Task: estimate the hybrid DFT (HSE06) result for a neutral cadmium antisite on the tellurium site (CdTe) (site 4 of 6) in BeCd3Zn2Te6 (P1, triclinic) (24-atom cell, chemical potentials of the pure elements) (remark: doubtful: it includes the strain energy of another functional's geometry).
Answer: formation enthalpy 3.56 eV

Q: What does DFT-PBEsol give for bismuth incorporated on the germanium sublattice (BiGe) in Cu7Ge (Fm-3m, cubic) (1 in every 4 substituted) (remark: doubtful)?
A: The energy of substitution is 1.70 eV.

Task: estimate the hybrid DFT (HSE06) result for Ag2CdGeSe2Te2 (P1, triclinic).
Answer: unit-cell edge length a 6.114 Å, b 6.132 Å, unit-cell parameter c 7.575 Å, ρ 5.748 g/cm3, mean nearest-neighbour (NN) spacing 2.551 Å and mean interatomic distance between silver and its 4 nearest neighbouring atoms 2.721 Å

Q: What does DFT (r2SCAN) give for Hf2WGa3 (R-3m, rhombohedral)?
A: The ΔE_f is -0.37 eV per atom.

Q: What does DFT (r2SCAN) give for the (001) surface of VW2 (I4/mmm) (18.5 Å film)?
A: The E_vac − E_F is 4.24 eV.

Task: estimate the hybrid DFT (HSE06) result for the (100) surface of Li2HgSiSe4 (I-42m) (5.7 Å film).
Answer: calculated bandgap energy 2.13 eV

Task: estimate the DFT (r2SCAN) result for a neutral rhodium monovacancy (VRh) (site 3 of 3) in La2Rh4AuAs3 (P-4m2, tetragonal) (30-atom simulation cell).
Answer: average outward displacement of the defect's nearest neighbors -0.212 Å and largest displacement magnitude among host-lattice atoms 0.707 Å

Task: estimate the DFT (r2SCAN) result for a neutral iron monovacancy (VFe) in YFe4Ni8 (C2/m, monoclinic) (26-atom simulation cell).
Answer: average outward displacement of the defect's nearest neighbors -0.035 Å and largest displacement magnitude among host-lattice atoms 0.118 Å

Q: What does r2SCAN+SOC give for a neutral niobium monovacancy (VNb) (next to 8 Nb) in TaNb8 (I4/mmm, tetragonal) (27-atom cell, Ta-rich growth conditions)?
A: The formation enthalpy is 2.95 eV.

Task: estimate the MS-B86bl result for a neutral indium antisite on the tantalum site (InTa) in TaFe4In (F-43m, cubic) (24-atom simulation cell).
Answer: density of states within about 0.4 eV of the Fermi energy 0.634 states/eV per atom, degree of spin polarisation around E_F -8.75 %, total spin moment per cell 30.64 Bohr magnetons and largest on-site spin moment 2.079 Bohr magnetons

Q: What does DFT-PBEsol give for the VPd2 (100) surface (Immm, orthorhombic) (6.7 Å thin film)?
A: The E_vac − E_F is 4.50 eV.

Q: What does DFT (r2SCAN) give for the alpha-cuprous aluminum tetrabromide (101) surface (15.0 Å thin film)?
A: The surface energy γ is 0.09 J m-2.

Task: estimate the DFT (LDA) result for the Y3PdAl3Si2 (10-10) surface (P-62m, hexagonal) (5.9 Å thin film).
Answer: density of states within about 0.2 eV of the Fermi energy 0.385 states/eV per atom

Q: What does rMS-RPBEl give for the (010) surface of Ba2SrWO6 (C2/m) (9.0 Å film) (remark: doubtful: it includes the strain energy of another functional's geometry)?
A: The surface energy γ is 0.80 J m-2.

Task: estimate the DFT (r2SCAN) result for iron incorporated on the copper sublattice (FeCu) in copper monoxide (I4/m, tetragonal) (1 in every 16 substituted).
Answer: unit-cell edge length a 6.908 Å, unit-cell parameter c 3.883 Å and ⟨d_NN⟩ (dopant site, 4-fold coordination) 1.955 Å

Task: estimate the DFT (r2SCAN) result for the SrPd2Bi (100) surface (Pna2_1, orthorhombic) (11.6 Å thin film).
Answer: surface energy γ 0.67 J m-2

Task: estimate the DFT (r2SCAN) result for a neutral native antimony interstitial (Sb_i) in LaNiSb2 (P4/nmm, tetragonal) (32-atom simulation cell).
Answer: density of states within about 0.4 eV of the Fermi energy 0.474 states/eV per atom

Task: estimate the hybrid DFT (HSE06) result for antimony incorporated on the selenium sublattice (SbSe) (site 3 of 4) in HfZr2TaSe8 (P2/m, monoclinic) (1 in every 16 substituted) (remark: doubtful: it includes the strain energy of another functional's geometry).
Answer: energy of substitution 1.72 eV

Task: estimate the DFT (r2SCAN) result for sodium incorporated on the nickel sublattice (NaNi) in gamma-dinickel orthosilicate (1 in every 16 substituted) (remark: doubtful: the moment doesn't fit the electron count, so bands are partly filled on this k-mesh).
Answer: total spin moment per cell 29.1 Bohr magnetons and largest on-site spin moment 1.662 Bohr magnetons

Q: What does SOGGA give for Zr4CoPt (I422, tetragonal) (remark: doubtful: it includes the strain energy of another functional's geometry)?
A: The ΔE_f is -0.50 eV per atom.

Q: What does DFT (LDA) give for a neutral Ag vacancy in LiSr2AgO4 (P4/mmm) (32-atom cell, from the pure elements) (remark: doubtful: it includes the strain energy of another functional's geometry)?
A: The formation enthalpy is 4.54 eV.

Q: What does DFT-PBEsol give for the (100) surface of Ni2AuZn (Pmmn) (10.6 Å film)?
A: The calculated bandgap energy is 0.00 eV.

Task: estimate the DFT (r2SCAN) result for Mn substituting for Ru in RuSn2 (I4/mcm) (1 in 8).
Answer: density of states within about 0.4 eV of the Fermi energy 0.536 states/eV per atom, degree of spin polarisation around E_F -10.00 %, total spin moment per cell 4.61 Bohr magnetons and largest on-site spin moment 3.989 Bohr magnetons

Q: What does DFT (r2SCAN) give for a neutral interstitial boron atom (B_i) in CoPd8 (I4/mmm, tetragonal) (27-atom simulation cell)?
A: The largest displacement magnitude among host-lattice atoms is 0.086 Å.

Q: What does DFT-PBEsol give for the (11-20) surface of Nb4InC2Bi (P-6m2) (8.1 Å film)?
A: The E_vac − E_F is 3.93 eV.

Q: What does hybrid DFT (HSE06) give for C substituting for S in rock-salt ScS (Fm-3m) (1 in 16)?
A: The energy of substitution is 1.61 eV.

Q: What does DFT (r2SCAN) give for a neutral Mn-on-W antisite in Mn2FeWO6 (R3) (40-atom cell)?
A: The average outward displacement of the defect's nearest neighbors is 0.007 Å and the largest displacement magnitude among host-lattice atoms is 0.139 Å.

Task: estimate the DFT-PBEsol result for the (11-20) surface of Hf3TiP4 (P3m1) (9.0 Å film).
Answer: E_vac − E_F 4.07 eV

Task: estimate the DFT (r2SCAN) result for a neutral gold antisite on the zirconium site (AuZr) (11-fold site) in Zr6AuBi2 (P31m, trigonal) (27-atom simulation cell).
Answer: density of states within about 0.4 eV of the Fermi energy 0.734 states/eV per atom

Q: What does r2SCAN+SOC give for Zn substituting for V in VCo3 (Pm-3m) (1 in 8)?
A: The density of states within about 0.4 eV of the Fermi energy is 0.964 states/eV per atom.

Q: What does hybrid DFT (HSE06) give for Sc substituting for Y in Ba2YMoO6 (Fm-3m) (1 in 4)?
A: The energy of substitution is -0.21 eV.

Task: estimate the vdW-DF-C09 result for a neutral gallium monovacancy (VGa) (next to 2 As and 2 Sb) in Ga4PAs2Sb (P-4m2, tetragonal) (32-atom cell, chemical potentials of the pure elements) (remark: doubtful: it includes the strain energy of another functional's geometry).
Answer: formation enthalpy 1.65 eV